According to r²SCANh, triclinic CsGaGeSeS3 (space group No. 1) has a calculated bandgap of 2.57 eV.

According to hybrid DFT (HSE06), monoclinic InAl3P2Sb2 (space group No. 5) has a calculated bandgap of 1.78 eV.

According to hybrid DFT (HSE06), monoclinic Cs2AuGaH6 (space group No. 8) (remark: doubtful: it relaxed to a cell whose proportions differ from the given one's by over 8%) has a calculated bandgap of 4.79 eV.

At the B1WC level, ZnWO4 (space group C2/c) shows a calculated bandgap of 4.43 eV.

At the HSE06+D3(BJ) level, trigonal Se (space group No. 152) ((11-20)-plane biaxial strain: +1.6%) shows a calculated bandgap of 1.46 eV. Experiment gives unstrained Se (P3121) a band gap of 1.8 eV (298 K).

At the DFT (r2SCAN) level, tetragonal WMoVCrC2 (space group No. 99) shows a calculated bandgap of 0.00 eV.

According to DFT (PBEsol), Sc4Se3STe2 (space group C2) (+2% biaxial strain in the (010) plane) has a calculated bandgap of 0.56 eV.

According to TASK, cubic PbHg3Te4 (space group No. 215) has a calculated bandgap of 0.38 eV.

At the AM05 level, monoclinic Cd4MgBeSe5Te (space group No. 8) shows a calculated bandgap of 0.82 eV.

At the TASK level, β-GaN ((110) biaxial strain, ε∥ = +2.4%, ε⊥ = 0) shows a calculated bandgap of 2.37 eV. Measurements on unstrained GaN (cubic, F-43m) find a band gap of 3.3 eV.

At the r²SCAN+D3(BJ) level, triclinic CaB2ZrS3O3 (space group No. 1) shows a calculated bandgap of 2.54 eV.

According to vdW-DF2, monoclinic Ge2Si3 (space group No. 8) has a calculated bandgap of 0.59 eV.

At the LDA (VWN) level, tetragonal SnGeSeTe (space group No. 99) (at p = 4.5 GPa) shows a calculated bandgap of 0.00 eV.

According to evGW@r²SCAN, GaAl2P2As (space group P3m1) (at 2 GPa) has a calculated bandgap of 2.22 eV.

According to DFT (r2SCAN), rhombohedral NaRhCl6 (space group No. 148) has a calculated bandgap of 0.00 eV.

At the MS-B86bl level, Ba3Ti2S6 (space group I4/mmm) shows a calculated bandgap of 0.00 eV.

According to HSE06+D3(BJ), rhombohedral WSTe (space group No. 160) ((0001)-plane biaxial strain: -0.5%) has a calculated bandgap of 1.09 eV.

According to rev-vdW-DF2, rhombohedral BSe (space group No. 166) (remark: doubtful: the cell may not be fully relaxed) has a calculated bandgap of 1.75 eV.

At the hybrid DFT (HSE06) level, rhombohedral Pb3MgSe2Te2 (space group No. 160) shows a calculated bandgap of 0.93 eV.

According to rSCAN, tetragonal Al3As2Sb (space group No. 119) has a calculated bandgap of 1.49 eV.

According to AM05, trigonal Pb5SnS5Se (space group No. 156) (remark: doubtful: the gap is so narrow that the bands may be crossed or inverted) has a calculated bandgap of 0.11 eV.

At the GW (G0W0@HSE06) level, CaGeO3 perovskite (space group No. 62) ((100)-plane biaxial strain: -0.75%) shows a calculated bandgap of 5.12 eV.

According to BEEF-vdW, hexagonal Ti2PtLiIn2 (space group No. 187) has a calculated bandgap of 0.00 eV.

According to hybrid DFT (HSE06), Ba2ZnF6 (space group P-3m1) has a calculated bandgap of 8.14 eV.